Calculated properties

Within SOGGA, Ga [Cmcm, orthorhombic] is found to have a theoretical band gap of 0.0 eV. In the lab, Ga (phase not stated) shows a band gap of 0 eV (a metal, no gap).
Within SOGGA, Hf1 Te2 [P6$_3$mc, hexagonal] is found to have a density of states within about 0.4 eV of the Fermi level of 0.327 states/eV per atom.